Task: estimate the r²SCAN result for SrCo2Rh3 (P6/mmm).
Answer: max. atomic moment 2.16 μ_B, magnetization 0.00 T, spin polarization ratio at the Fermi energy (absolute value) 0.00 % and energy advantage of parallel spin alignment over the best alternative arrangement -5 meV per magnetic atom

Task: estimate the r²SCAN result for Mg5Co2Ni6Zn3 (R-3m).
Answer: max. atomic moment 1.28 μ_B, magnetization 0.00 T, spin polarization ratio at the Fermi energy (absolute value) 0.00 % and energy advantage of parallel spin alignment over the best alternative arrangement -53 meV per magnetic atom

Task: estimate the GGA-PBEsol result for MgNi$_2$Pd$_9$Te$_2$ (P4/mmm).
Answer: max. atomic moment 0.91 μ_B, magnetization 0.00 T, spin polarization ratio at the Fermi energy (absolute value) 0.00 % and energy advantage of parallel spin alignment over the best alternative arrangement -5 meV per magnetic atom

Q: What does r²SCAN give for CsTiF$_3$ (Cmcm)?
A: The max. atomic moment is 1.16 μ_B, the magnetization is 0.00 T and the energy advantage of parallel spin alignment over the best alternative arrangement is -180.7 meV per magnetic atom.

Task: estimate the r2SCAN+rVV10 result for Zn2MnWS6 (P1) (remark: the magnetic order is undecided).
Answer: max. atomic moment 3.47 μ_B, magnetization 0.10 T, spin polarization ratio at the Fermi energy (absolute value) 67 % and energy advantage of parallel spin alignment over the best alternative arrangement -6 meV per magnetic atom

Q: What does r²SCAN give for Cu$_2$SiO$_3$(O$_2$) (P2/c)?
A: The max. atomic moment is 0.56 μ_B, the magnetization is 0.00 T and the energy advantage of parallel spin alignment over the best alternative arrangement is -79 meV per magnetic atom.

Q: What does r²SCAN give for CaFe8As25 (Pm-3)?
A: The max. atomic moment is 1.16 μ_B, the magnetization is 0.00 T, the spin polarization ratio at the Fermi energy (absolute value) is 0.00 % and the energy advantage of parallel spin alignment over the best alternative arrangement is -16.1 meV per magnetic atom.

Q: What does r2SCAN+rVV10 give for Co$_2$Zr$_2$TaN$_5$ (Cm)?
A: The max. atomic moment is 1.94 μ_B, the magnetization is 0.00 T and the energy advantage of parallel spin alignment over the best alternative arrangement is -48 meV per magnetic atom.

Task: estimate the r²SCAN result for BaVC (P4/nmm).
Answer: max. atomic moment 0.33 μ_B, magnetization 0.00 T, spin polarization ratio at the Fermi energy (absolute value) 0.00 % and energy advantage of parallel spin alignment over the best alternative arrangement -45 meV per magnetic atom

Q: What does r2SCAN+U give for NaFe$_2$SbO$_6$ (Pbcm)?
A: The max. atomic moment is 3.86 μ_B, the magnetization is 0.00 T and the energy advantage of parallel spin alignment over the best alternative arrangement is -210 meV per magnetic atom.

Task: estimate the r2SCAN+rVV10 result for Mn$_3$SiSe$_5$ (P2$_1$).
Answer: max. atomic moment 4.24 μ_B, magnetization 0.00 T and energy advantage of parallel spin alignment over the best alternative arrangement -96 meV per magnetic atom

Q: What does r2SCAN+U+rVV10 give for V2MoO7 (P-1)?
A: The max. atomic moment is 1.39 μ_B, the magnetization is 0.00 T and the energy advantage of parallel spin alignment over the best alternative arrangement is -4 meV per magnetic atom.

Task: estimate the r2SCAN+U result for NaSr$_2$CrF$_8$ (P2$_1$/c) (remark: the magnetic order is undecided).
Answer: max. atomic moment 2.39 μ_B, magnetization 0.21 T and energy advantage of parallel spin alignment over the best alternative arrangement 0.0 meV per magnetic atom

Task: estimate the r2SCAN+U result for AcVO$_3$ (Imma).
Answer: max. atomic moment 1.47 μ_B, magnetization 0.00 T and energy advantage of parallel spin alignment over the best alternative arrangement -36 meV per magnetic atom

Task: estimate the r2SCAN+U result for SrLaFeMoO$_6$ (P$\bar{4}$2c).
Answer: max. atomic moment 3.95 μ_B, magnetization 0.00 T and energy advantage of parallel spin alignment over the best alternative arrangement -136 meV per magnetic atom

Task: estimate the r²SCAN result for CaCo$_2$AlSi$_2$ (Cmmm).
Answer: max. atomic moment 0.84 μ_B, magnetization 0.00 T, spin polarization ratio at the Fermi energy (absolute value) 0.00 % and energy advantage of parallel spin alignment over the best alternative arrangement -15 meV per magnetic atom

Task: estimate the r2SCAN+U result for CaTi$_4$O$_8$ (P$\bar{1}$).
Answer: max. atomic moment 0.65 μ_B, magnetization 0.00 T and energy advantage of parallel spin alignment over the best alternative arrangement -3 meV per magnetic atom

Q: What does r²SCAN give for Sr$_2$Cu$_3$Co$_2$N$_3$ (P4/nmm) (remark: the magnetic order is undecided)?
A: The max. atomic moment is 1.75 μ_B, the magnetization is 0.00 T and the spin polarization ratio at the Fermi energy (absolute value) is 0.00 %.

Task: estimate the r²SCAN result for LiMn$_2$Si$_4$B$_{24}$ (P1).
Answer: max. atomic moment 3.62 μ_B, magnetization 0.00 T and energy advantage of parallel spin alignment over the best alternative arrangement -53 meV per magnetic atom

Q: What does r²SCAN give for Y$_2$ZnRuO$_6$ (Pbcm) (remark: the magnetic order is undecided)?
A: The max. atomic moment is 1.17 μ_B, the magnetization is 0.00 T and the energy advantage of parallel spin alignment over the best alternative arrangement is 0.0 meV per magnetic atom.

Task: estimate the r²SCAN result for Fe2CuGe (P4/mmm) (remark: the magnetic order is undecided).
Answer: max. atomic moment 2.84 μ_B, magnetization 0.00 T, spin polarization ratio at the Fermi energy (absolute value) 0.00 % and energy advantage of parallel spin alignment over the best alternative arrangement -3 meV per magnetic atom

Task: estimate the r²SCAN result for MnBe$_2$ (P6$_3$/mmc).
Answer: max. atomic moment 3.08 μ_B, magnetization 0.00 T, spin polarization ratio at the Fermi energy (absolute value) 0.00 % and energy advantage of parallel spin alignment over the best alternative arrangement -226 meV per magnetic atom

Task: estimate the r2SCAN+U result for Mg$_6$CoO$_8$ (Fm$\bar{3}$m).
Answer: max. atomic moment 1.05 μ_B, magnetization 0.00 T and energy advantage of parallel spin alignment over the best alternative arrangement -1 meV per magnetic atom

Task: estimate the r²SCAN result for LiIn$_2$RuO$_6$ (R3).
Answer: max. atomic moment 1.53 μ_B, magnetization 0.00 T and energy advantage of parallel spin alignment over the best alternative arrangement -22 meV per magnetic atom